With HSE06, we obtain for SrCaMgTe3 (space group C2/c) (remark: without LO-TO splitting) a highest-frequency Γ mode without LO–TO splitting of 221 cm-1.

With r2SCAN+SOC, we obtain for SrZn2Pd3 (space group P6/mmm) an E_f of -0.68 eV/atom.

With r2SCAN+D3(BJ), we obtain for SbN2F5 (space group Immm) a volume per atom of 16.7 Å³ per atom.

Experiment gives unstrained Cu2O (Pn-3m) a highest zone-centre phonon of 79 meV (Γ4- (Γ15-) mode). With r²SCAN, we obtain for Cu2O (space group Pn-3m) (-1.5% biaxial strain in the (111) plane) (remark: without LO-TO splitting) a highest-frequency Γ mode without LO–TO splitting of 665 cm-1.

Calculations on RbK2NaBr4 (space group P2/m) with HSE12s yield a volume per atom of 35.7 Å³ per atom.

With PBE0-1/3, we obtain for pseudocubic Si3P4 (space group P-43m) (-1.5% biaxial strain parallel to (110)) a theoretical Eg (direct) of 1.979 eV.

Calculations on ScRhCuAu (space group Pmmm) with HSE06 yield a theoretical E_gap of 0.00 eV.

With r2SCAN+D3(BJ), we obtain for GaSeBr (space group P21/m) an effective mass of electrons of 0.36 m_0.

With SG4, we obtain for Ti2PtRhCu2Al2 (space group P-4m2) a volume per atom of 13.9 Å³ per atom.

With vdW-DF2, we obtain for Sc2Cd2C (space group R-3m) (remark: doubtful: it includes the strain energy of another functional's geometry) an E_f of -0.41 eV/atom.

Calculations on Rb2PbSe2O8 (space group R-3m) (constrained to the K2PbSe2O8 lattice) with r²SCAN (remark: without LO-TO splitting) yield a highest-frequency Γ mode without LO–TO splitting of 921 cm-1.

Calculations on TiPt2Se4Te2 (space group P-3m1) with r2SCAN+rVV10 yield a volume per atom of 23.1 Å³ per atom.

Calculations on In5Ga3Sb8 (space group I-4m2) with HSE06 yield a hole effective mass (harmonic mean over directions) of 0.057 m_0 and a mixing energy relative to InSb and GaSb in the F-43m structure of 17.80 meV atom⁻¹.

With PET-MAD-S 1.6 (machine-learned potential), we obtain for LiRhS2 (space group P-3m1) an arithmetic mean of the Voigt and Reuss shear moduli of 41.80 GPa, a modulus of elasticity (Hill average) of 106.6 GPa, a C11 of 173.1 GPa, a C12 of 64.81 GPa, a C13 of 42.06 GPa and a C33 of 101.1 GPa.

With r²SCAN, we obtain for Ti4NbCo (space group P4/mmm) (+6.75% shear strain between [001] and [100]) (remark: without LO-TO splitting) a highest-frequency Γ mode without LO–TO splitting of 309 cm-1.

With PBEsol, we obtain for Zr6ScGa2N3 (space group C2/m) an average DOS within approximately ±0.4 eV of the Fermi level of 0.747 states/eV per atom, an arithmetic mean of the Voigt and Reuss shear moduli of 55.91 GPa, a modulus of elasticity (Hill average) of 146.7 GPa, a Poisson's ratio from the Hill-averaged bulk and shear moduli of 0.312, a polycrystalline longitudinal sound velocity of 5.572 km/s and an aggregate shear-wave velocity VS of 2.913 km/s.

Calculations on IF3 (space group Cmc21) (at 2 GPa) with r2SCAN+D3(BJ) yield a volume per atom of 15.9 Å³ per atom.

With PET-OMat-S (machine-learned potential), we obtain for K3MgZnBiO6 (space group C2) a bulk modulus B of 81 GPa.

Measurements on Sc2O3 (Ia-3) find a band gap of 5.7 eV. With HSE06, we obtain for B-type Sc2O3 (space group C2/m) a theoretical Eg (direct) of 5.539 eV.

Calculations on PdPtSi2 (space group Pmn21) with LAK yield a theoretical E_gap of 0.00 eV.

With revM06, we obtain for Cu2ZnGeTe4 (space group I-4) (remark: doubtful) a theoretical E_gap of 2.27 eV.

With DD-RSH-CAM, we obtain for LaYTa2O8 (space group P2) (+1.2% biaxial strain parallel to (001)) a theoretical E_gap of 6.82 eV.

With HSE12+SOC, we obtain for Mg2BiN (space group R-3m) a volume per atom of 17.4 Å³ per atom.

Calculations on Al (space group R-3m) with HSE06 (remark: without LO-TO splitting) yield a highest-frequency Γ mode without LO–TO splitting of 436 cm-1.